Simulation summary

Crystal, Symmetry, Functional, Volume [Å3/atom]
PtCuGa2, I-4m2, PBEsol, 13.9